DFT results

Nitrogen at the sulfur position (site 1 of 2) in La4PtSeS2 (P2/m) (1 out of 8) was studied in DFT (PBEsol), where its substitution energy equals 2.15 eV.
ordered Ba0.5Sr1.5InGaO5 (P1) was studied in MACE-MPA-0 (machine-learned potential), where its compression modulus equals 94 GPa.
The (11-20) face of Ta2NbWC4 (R3m) (7.8 Å thin film) was studied in r2SCAN meta-GGA, where its electron work function equals 4.10 eV.
Within r2SCAN+rVV10, Ga substituting for Ge in hexagonal MnCoGe (P63/mmc) (1 in 12) is found to have a density of states within about 0.4 eV of the Fermi energy of 0.479 states/eV per atom, a spin polarization near the Fermi level of -6.78 %, a net spin magnetization integrated over the cell of 51.6 μ_B and a highest spin magnetic moment among all atomic sites of 3.643 μ_B.
Within DFT-LDA, a neutral Sc vacancy in ScBi3O6 (P21/c) (40-atom cell, from the pure elements) (remark: doubtful: it includes the strain energy of another functional's geometry) is found to have a formation energy of 11.18 eV.
Within PET-OMat-S (machine-learned potential), a neutral gallium antisite on the hafnium site in Hf2MoGa5 (I4/mmm) (32-atom cell, μ_i = μ_i(pure element)) is found to have a formation energy of 1.68 eV.
The (100) face of BaAuNiSn2 (P4/nmm) (4.7 Å thin film) was studied in HISS+SOC (remark: doubtful), where its density of states within about 0.2 eV of the Fermi energy equals 0.317 states/eV per atom.
Cd4HgS4Te (Imm2) was studied in r2SCAN meta-GGA, where its effective mass of electrons equals 0.10 mₑ.
Y7Rh3 (P6_3mc) was studied in HISS, where its density of states within about 0.4 eV of the Fermi energy equals 0.826 states/eV per atom.
A neutral iridium antisite on the silicon site (next to 1 Ir, 7 Ru and 6 Si) in Ru7IrSi8 (Fmmm) (32-atom simulation cell) was studied in DFT (PBEsol) (remark: doubtful), where its density of states within about 0.4 eV of the Fermi energy equals 0.405 states/eV per atom.
Within r2SCAN+D3(BJ), the (100) surface of Cs2HgSnTe4 (I-42m) (4.5 Å film) is found to have a calculated minimum direct band gap of 1.813 eV.
Ta substituting for Nb in TiNb2Mo3 (P4/mmm) (1 in 8) was studied in BEEF-vdW, where its substitution energy equals -0.09 eV.
Within r2SCAN meta-GGA, the (100) face of SrIn5 (Cmmm) (4.7 Å thin film) is found to have a surface energy γ of 0.54 J m⁻².
Within MS0, the (110) surface of Ta2VFe (Fm-3m) (4.3 Å film) is found to have a density of states within about 0.2 eV of the Fermi energy of 0.922 states/eV per atom.
The (110) face of Y3Cu (P4/mmm) (9.8 Å thin film) was studied in DFT (PBEsol), where its surface energy γ equals 1.05 J m⁻².
Within HSE06 hybrid DFT, La2Au2Al (P4/mbm) is found to have a calculated band gap of 0.00 eV.